monoclinic Si3Ge7 (Cm); PBE; mean distance from the Si site to its 4 nearest neighbours: 2.418 Å
thortveitite-type indium disilicate; PBE; mean distance from the Si site to its 4 nearest neighbours: 1.643 Å
monoclinic Si4SSe7 (C2); r2SCAN; mean distance from the Si site to its 4 nearest neighbours: 2.270 Å
monoclinic Ag2SiTe3 (Cc); PBEsol; mean distance from the Si site to its 4 nearest neighbours: 2.561 Å